Sc0.7Si0.3O1.41N0.16 on GaN; r2SCAN with hybrid band edges (remark: a learned potential made the glass; this method failed a lab check: barrier for electrons); electron barrier 2.234 eV